Relaxed structures from a DFT study of Si on Sb's site next to a vacancy of Sb in GaSb (F-43m)

They can include metastable forms, forms that only their symmetry keeps from distorting, and reference structures, such as a clean host or a free molecule. Many lattices were held, and may come from another functional. Learned potentials proposed many of the starting structures, and made any amorphous part.

A supercell with the defect (108 Ga, 106 Sb and 1 Si atoms), relaxed in r2SCAN:
215
Lattice="0.0002 0 -18.3959 18.3976 0 -0.0002 0 -18.3979 0" pbc="T T T"
Ga 9.195 -9.212 -18.39
Ga 6.15 -6.138 -18.368
Ga 12.253 -6.131 -18.387
Ga 18.392 -6.137 -18.391
Ga 15.311 -3.071 -18.38
Sb 1.551 -16.888 -16.894
Sb 7.624 -16.905 -16.922
Sb 13.799 -16.873 -16.87
Sb 4.584 -13.873 -16.936
Sb 10.723 -13.81 -16.873
Sb 16.87 -13.806 -16.872
Sb 1.539 -10.739 -16.872
Sb 7.654 -10.748 -16.866
Sb 13.795 -10.739 -16.866
Sb 4.599 -7.671 -16.858
Sb 10.723 -7.671 -16.857
Sb 16.865 -7.673 -16.857
Sb 1.535 -4.6 -16.87
Sb 7.685 -4.572 -16.881
Sb 4.632 -1.527 -16.903
Sb 10.708 -1.546 -16.884
Sb 16.886 -1.542 -16.889
Sb 13.785 -4.604 -16.844
Ga 6.132 -15.357 -15.367
Ga 0.017 -15.344 -15.353
Ga 3.075 -12.3 -15.367
Ga 3.089 -0.018 -15.357
Ga 9.178 0 -15.366
Ga 12.263 -15.337 -15.339
Ga 9.199 -12.272 -15.335
Ga 15.335 -12.271 -15.336
Ga 0.007 -9.206 -15.326
Ga 6.133 -9.205 -15.326
Ga 12.265 -9.202 -15.329
Ga 3.068 -6.129 -15.33
Ga 9.19 -6.123 -15.335
Ga 15.335 -6.134 -15.321
Ga 0.008 -3.069 -15.333
Ga 6.124 -3.073 -15.345
Ga 12.24 -3.065 -15.328
Ga 15.347 -0.007 -15.35
Sb 4.598 -16.869 -13.81
Sb 10.715 -16.871 -13.821
Sb 16.874 -16.869 -13.812
Sb 1.537 -13.804 -13.81
Sb 7.653 -13.808 -13.819
Sb 13.796 -13.801 -13.805
Sb 4.589 -10.732 -13.802
Sb 10.727 -10.732 -13.799
Sb 16.863 -10.733 -13.799
Sb 1.538 -7.661 -13.792
Sb 7.656 -7.658 -13.794
Sb 13.795 -7.664 -13.792
Sb 4.599 -4.597 -13.795
Sb 10.714 -4.597 -13.783
Sb 16.874 -4.596 -13.789
Sb 1.545 -1.532 -13.808
Sb 7.657 -1.535 -13.811
Sb 13.804 -1.538 -13.81
Ga 12.261 -18.393 -12.289
Ga 3.069 -15.339 -12.273
Ga 9.197 -15.328 -12.281
Ga 15.338 -15.331 -12.278
Ga 0.007 -12.261 -12.272
Ga 6.135 -12.26 -12.277
Ga 12.266 -12.263 -12.268
Ga 9.196 -9.193 -12.265
Ga 15.333 -9.196 -12.262
Ga 12.261 -6.128 -12.259
Ga 3.069 -3.062 -12.262
Ga 9.17 -3.062 -12.253
Ga 15.343 -3.061 -12.255
Ga 0.007 -0.003 -12.271
Ga 6.129 -0.005 -12.276
Ga 3.073 -9.168 -12.234
Ga 0.014 -6.126 -12.247
Ga 6.122 -6.129 -12.249
Sb 13.791 -16.862 -10.752
Sb 1.528 -16.86 -10.734
Sb 7.665 -16.865 -10.745
Sb 4.593 -13.788 -10.745
Sb 10.724 -13.793 -10.739
Sb 16.864 -13.79 -10.741
Sb 1.536 -10.724 -10.728
Sb 7.654 -10.719 -10.729
Sb 13.795 -10.726 -10.731
Sb 10.724 -7.657 -10.725
Sb 16.869 -7.66 -10.727
Sb 4.582 -7.597 -10.663
Sb 1.547 -4.582 -10.705
Sb 7.635 -4.589 -10.703
Sb 13.801 -4.595 -10.728
Sb 4.599 -1.527 -10.728
Sb 10.737 -1.538 -10.744
Sb 16.882 -1.528 -10.714
Ga 9.223 -18.378 -9.217
Ga 6.149 -15.308 -9.224
Ga 12.27 -15.32 -9.211
Ga 18.386 -15.328 -9.204
Ga 3.067 -12.262 -9.195
Ga 9.195 -12.257 -9.2
Ga 15.337 -12.254 -9.2
Ga 0.014 -9.181 -9.19
Ga 6.125 -9.176 -9.188
Ga 12.262 -9.193 -9.195
Ga 9.184 -6.127 -9.19
Ga 15.337 -6.127 -9.192
Ga 0.024 -3.06 -9.159
Ga 6.07 -3.083 -9.155
Ga 12.265 -3.066 -9.192
Ga 3.03 -0.029 -9.204
Ga 15.313 0.001 -9.212
Ga 3.088 -6.003 -9.067
Sb 10.748 -16.862 -7.668
Sb 4.55 -16.829 -7.703
Sb 16.821 -16.842 -7.688
Sb 1.527 -13.799 -7.671
Sb 7.667 -13.798 -7.658
Sb 13.79 -13.779 -7.669
Sb 4.597 -10.726 -7.662
Sb 10.715 -10.713 -7.661
Sb 16.873 -10.721 -7.663
Sb 13.801 -7.663 -7.661
Sb 10.729 -4.601 -7.661
Sb 16.866 -4.589 -7.653
Sb 7.703 -1.576 -7.685
Sb 13.793 -1.532 -7.66
Sb 1.547 -7.637 -7.646
Sb 7.634 -7.625 -7.643
Sb 1.554 -1.521 -7.592
Sb 4.512 -4.357 -7.424
Ga 6.397 -18.122 -6.39
Ga 18.355 -18.362 -6.173
Ga 3.033 -15.327 -6.105
Ga 9.216 -15.334 -6.137
Ga 15.314 -15.317 -6.133
Ga 0.002 -12.265 -6.13
Ga 6.126 -12.264 -6.129
Ga 12.258 -12.247 -6.135
Ga 3.07 -9.192 -6.121
Ga 9.175 -9.179 -6.125
Ga 15.349 -9.183 -6.125
Ga 0.034 -6.085 -6.12
Ga 6.079 -6.069 -6.125
Ga 12.267 -6.133 -6.126
Ga 9.243 -3.064 -6.085
Ga 15.331 -3.058 -6.118
Ga 12.266 -0.001 -6.119
Ga 3.14 -2.561 -5.645
Sb 1.551 -16.937 -4.616
Sb 13.799 -16.863 -4.596
Sb 4.601 -13.809 -4.602
Sb 10.736 -13.796 -4.593
Sb 16.884 -13.821 -4.603
Sb 1.537 -10.733 -4.597
Sb 7.658 -10.732 -4.596
Sb 13.813 -10.732 -4.596
Sb 4.601 -7.655 -4.591
Sb 10.738 -7.674 -4.596
Sb 16.889 -7.641 -4.591
Sb 7.683 -4.6 -4.582
Sb 13.8 -4.604 -4.595
Sb 1.563 -4.512 -4.584
Sb 10.741 -1.521 -4.561
Sb 16.874 -1.533 -4.598
Sb 7.724 -16.881 -4.523
Ga 3.135 -0.436 -3.51
Ga 0.025 -15.374 -3.071
Ga 6.077 -15.391 -3.058
Ga 12.249 -15.356 -3.058
Ga 3.07 -12.275 -3.07
Ga 9.171 -12.291 -3.063
Ga 15.345 -12.285 -3.068
Ga 0.011 -9.195 -3.062
Ga 6.13 -9.197 -3.06
Ga 12.259 -9.222 -3.059
Ga 15.315 -6.153 -3.059
Ga 3.06 -6.109 -3.086
Ga 12.268 -3.085 -3.054
Ga 15.328 -0.017 -3.072
Ga 9.234 -6.143 -3.039
Ga 18.355 -3.108 -3.026
Ga 9.129 -0.157 -2.94
Ga 6.539 -3.204 -2.654
Sb 4.565 -17.13 -1.745
Sb 1.561 -1.561 -1.608
Sb 10.702 -16.895 -1.545
Sb 16.865 -16.88 -1.544
Sb 1.556 -13.837 -1.549
Sb 7.636 -13.841 -1.542
Sb 13.794 -13.812 -1.539
Sb 10.714 -10.755 -1.534
Sb 4.598 -10.738 -1.535
Sb 16.876 -10.742 -1.536
Sb 1.542 -7.65 -1.534
Sb 7.668 -7.669 -1.527
Sb 13.781 -7.679 -1.525
Sb 4.603 -4.598 -1.521
Sb 10.717 -4.577 -1.505
Sb 16.821 -4.624 -1.509
Si 7.72 -1.49 -1.478
Sb 13.791 -1.535 -1.528
Ga 3.103 -15.483 -0.134
Ga 9.106 -2.968 -0.093
Ga 6.215 -0.124 -0.149
Ga 9.189 -15.358 0
Ga 15.335 -15.342 -0.006
Ga 0.019 -12.289 -0.01
Ga 6.125 -12.291 -0.008
Ga 12.263 -12.278 -0.002
Ga 3.07 -9.197 -0.006
Ga 15.334 -9.209 0.001
Ga 3.063 -3.051 0.001
Ga 0.034 -0.014 -0.046
Ga 12.25 -0.002 0.001
